First-principles data

optB88-vdW run on Pt5SSe8Te [P3m1], neutral Pt vacancy (site 2 of 5), 45-atom cell, from the pure elements (remark: doubtful: it includes the strain energy of another functional's geometry) finished: ΔEf = 2.4 eV
r2SCAN meta-GGA run on Au3Pt [No. 12], neutral Au monovacancy (site 2 of 3), Pt-rich limit, 32-atom supercell finished: ΔEf = 0.9 eV
r2SCAN meta-GGA run on Ga2Al4N3P3 [Cm], neutral P-on-Ga antisite (4-fold site), 24-atom cell, from the pure elements finished: ΔEf = 2.4 eV
r2SCAN+D3(BJ)-ATM run on SrAg2SnS3Se [P1], neutral Ag vacancy (site 1 of 2), 32-atom cell, from the pure elements finished: ΔEf = 0.3 eV
r2SCAN meta-GGA run on W3NbTa2C6 [No. 8], neutral Ta monovacancy (site 2 of 2), 24-atom supercell, referenced to the pure elements finished: ΔEf = 6.0 eV
r2SCAN+D3(BJ) run on ZrHfS3Te [No. 10], neutral Hf monovacancy (12-fold site), 24-atom supercell, referenced to the pure elements (remark: doubtful: it includes the strain energy of another functional's geometry) finished: ΔEf = 6.0 eV
MACE-MPA-0+D3(BJ) (machine-learned potential) run on YSc4AlN6 [P2/m], neutral N vacancy (site 4 of 4), 24-atom cell, from the pure elements finished: ΔEf = 4.0 eV
HSE06 hybrid DFT run on Pd9Y2La [No. 123], neutral native Pd interstitial, 24-atom supercell, referenced to the pure elements (remark: doubtful: it includes the strain energy of another functional's geometry) finished: ΔEf = 1.8 eV